DFT results

| Compound | Space group | System | Functional | Remark | Result |
|---|---|---|---|---|---|
| α-AlF3, (11-20) surface | - | ligand transfer F* + SiHCl(CH3)2 → Cl* + SiHF(CH3)2, which hands Cl to a top Al atom (originally bonded to 5 F), simulation cell with a 1.39 nm² cross-section parallel to the surface | ωB97M-V//r2SCAN+rVV10 | not checked against measurements | adsorption energy of the unreacted molecule (negative = exothermic) -1.03 eV; energy of reaction from the isolated reactants to the adsorbed products, without desorption -0.75 eV |
| Si(001)-(2×1) surface terminated with hydrogen except at the reaction site | - | band of the symmetric Ge-H stretch of GeH3 bonded to Si (one mode per cell) at the reacting site after the step Ge2H6(g) → GeH3* + GeH3* (at the two atoms of one dimer (bare Si and bare Ge)), cell covering 2.4 square nanometres | rev-vdW-DF2 | the product may have lower forms | mean bond distance of the stretching bonds 1.543 angstrom |
| amorphous Si28B6P4O75 (BPSG, 3 B : 2 P : 14 Si) | - | reaction Si-O + H2S → Si-SH + H-O of one molecule with one Si-O bond, representative scissile bond of 1.62 Å, attacked Si center 4-fold coordinated by O, departing O 2-fold by Si with a bond angle of 136° | transition-state theory on r2SCAN+rVV10 | not checked against measurements; the glass is a bond-switching model; no tunnelling or back reaction | log10 of the frequency factor in s⁻¹ at 25 °C, zero-point term included 13.8; log10(k/s⁻¹) at 400 °C, with the molecule already next to the bond -0.2; log10 of the reaction rate per bond in s⁻¹ at 400 °C, in equilibrium with the gas at 1 bar -12.7; log10 of the frequency factor in s⁻¹ at 400 °C, zero-point term included 12.9; log10(k/s⁻¹) at 900 °C, with the molecule already next to the bond 5.1; log10 of the reaction rate per bond in s⁻¹ at 900 °C, in equilibrium with the gas at 1 bar -5.3 |
| gas-phase proton-transfer reaction PtF6 + H2O2 → Pt(OOH)F5 + HF | - | - | r2SCAN-D4//ωB97X-D3(BJ) | the same calculation in ωB97M-V missed its lab check on transition metals' reaction enthalpies; a species has a lower, rearranged form; strong spin-orbit coupling is left out | H(products) − H(reactants) at 298 K -139.2 kJ mol⁻¹ |
| BiSbTe3 | P2/m | F interstitial, ordered phase of the alloy | r2SCAN+rVV10 with HSE06 band edges | an unsure finite-size correction; a lower state may be missing; spin-orbit coupling matters here, and is left out; a charge may not be stable; this method missed its lab check | (+1/−1) thermodynamic transition level above the valence band edge 0.01 eV; (+1/−1) thermodynamic transition level below the conduction band edge 0.59 eV |
| the reaction SiHF* → SiF* + H* on Si-terminated HfSi(210) (axes b < c < a) | - | - | r2SCAN+rVV10//rev-vdW-DF2 | the same calculation in rev-vdW-DF2 missed its lab check | activation energy from the adsorbed reactant 0.62 eV |
| wurtzite ZnO | P63mc | Ag on Zn's site next to interstitial H, charge +1, spin 1/2, about Cs symmetry, nucleus: Zn with 4 O at 1.96 to 2.01 Å, 3.76 Å from the atom with the most spin | PBEsol on HSE06 geometries | sensitive to the k-mesh; the isotropic part lacks core polarization | isotropic part of the zinc-67 hyperfine coupling -2.23 MHz; ⁶⁷Zn dipolar hyperfine coupling T (A∥ = a_iso + 2T) 1.50 MHz |
| amorphous indium-gallium oxide (1:5 In:Ga) | - | O atom (bonded to 2 Ga at 1.78 Å), melt-quench model no. 6, without defects | LAK on r2SCAN geometries | such values missed their lab check; a learned potential made the glass | ¹⁷O quadrupolar coupling constant C_Q -5.35 MHz |